First-principles data

We ran r²SCAN on B2 MnNi and found that its net moment is 2.40 μB/atom.
We ran r²SCAN on Cu₂Ag₆Zn₃Si₂ (I4̄3m) and found that its net moment is 0.00 μB/atom.
We ran GGA-PBEsol on La₂Cu₃Si₅ (P4mm) and found that its net moment is 0.00 μB/atom.
When TlBi3Te2I6 (R-3m) is calculated with r²SCAN+rVV10, the net moment is 0.00 μB/atom.
When Re₂RuB (Cmcm) is calculated with r²SCAN, the net moment is 0.00 μB/atom.
When ZnTiMoO₆ (R3) is calculated with r²SCANh, the net moment is 0.00 μB/atom.
We ran r²SCAN on Y₂Au₆Cd (I4/mmm) and found that its net moment is 0.00 μB/atom.
When Na₃PdC₂ (R3̄m) is calculated with vdW-DF-cx, the net moment is 0.00 μB/atom.